We ran BSE on r2SCAN on Tl2PdF6 (space group Fm-3m) and found that its linear dichroism at the F 1s absorption edge is 0.00 Mb and its E_CBM − E_peak for the first F K-edge XANES peak (BSE) is 3.7 eV.

When Heusler InCu2Sc (space group Fm-3m, cubic) is calculated with PBEsol, the modulus of rigidity is 52 GPa and the elastic modulus is 134 GPa.